Calculated properties

Co4Ni5 (I4/mmm, tetragonal), (100) surface plane, 14.7 Å film; DFT (r2SCAN); density of states within about 0.2 eV of the Fermi level 0.939 states/eV per atom; spin polarisation near the Fermi level -71.72 %; largest spin moment on one atom 2.115 μB
ScAuZnIn (F-43m); optB88-vdW (remark: doubtful); density of states within about 0.2 eV of the Fermi level 0.376 states/eV per atom; mean Fermi velocity 7.040 10⁵ m/s
RhSn4 (P4/nbm, tetragonal); DFT (LDA); density of states within about 0.2 eV of the Fermi level 0.385 states/eV per atom
Hf3Mn2Ir (P4/mmm), (110) surface, 8.9 Å film; hybrid DFT (HSE06); density of states within about 0.2 eV of the Fermi level 0.301 states/eV per atom; spin polarisation near the Fermi level -38.54 %; largest spin moment on one atom 3.921 μB
Hf2ZrVN4 (R3m, rhombohedral), (11-20) surface plane, 7.9 Å film; v2-sregTM; density of states within about 0.2 eV of the Fermi level 0.523 states/eV per atom
HfZrCoNi (Amm2, orthorhombic), (110) surface plane, 6.3 Å film; vdW-DF2; density of states within about 0.2 eV of the Fermi level 0.948 states/eV per atom
Zr3Pt2AuAl3 (P-62m, hexagonal); hybrid DFT (HSE06); density of states within about 0.2 eV of the Fermi level 0.362 states/eV per atom
PtSeTe (P-3m1, trigonal); DFT (r2SCAN); density of states within about 0.2 eV of the Fermi level 0.318 states/eV per atom
TiMnSb (Pnma), (010) surface, 7.6 Å film; DFT (PBEsol) (remark: doubtful); density of states within about 0.2 eV of the Fermi level 0.878 states/eV per atom; spin polarisation near the Fermi level -30.07 %; largest spin moment on one atom 3.120 μB
IrRhAl4 (C2/m, monoclinic), (010) surface plane, 5.4 Å film; DFT (PBEsol) (remark: doubtful); density of states within about 0.2 eV of the Fermi level 0.626 states/eV per atom
La2AgSn2 (P4/mbm, tetragonal); rMS-RPBEl; density of states within about 0.2 eV of the Fermi level 0.607 states/eV per atom
SrAgCu2Sb2 (P-3m1, trigonal), (10-10) surface plane, 3.8 Å film; SOGGA; density of states within about 0.2 eV of the Fermi level 0.470 states/eV per atom